Formula, Case, Method, Remark, Isotropic hyperfine constant a(²⁹Si) [MHz], Axial component b of the ²⁹Si hyperfine tensor (A∥ = a + 2b) [MHz]
Si, "complex formed by a C interstitial defect and Ge at a substitutional site, charge -1, spin 1/2, about Cs symmetry, nucleus: Si with 1 C at 1.80 Å, 2 Si at 2.32 Å and 1 Ge at 2.47 Å, 3.02 Å from the atom with the most spin", r²SCAN on HSE06 geometries, the isotropic part lacks core polarization, -67.4, -1.16